DFT results

According to r²SCAN, CuInW2O8 in C2/c (remark: doubtful: it includes the strain energy of another functional's geometry) has an E_f of -2.01 eV atom⁻¹.
According to LDA, PbZrN2 in R-3m has an E_f of -1.12 eV atom⁻¹.
According to LDA, TaTiCo10 in Pmmm (remark: doubtful: it includes the strain energy of another functional's geometry) has an E_f of -0.13 eV atom⁻¹.
At the LDA level, In2Al6N4Sb3As in Cm (remark: doubtful: it includes the strain energy of another functional's geometry) shows an E_f of -0.55 eV atom⁻¹.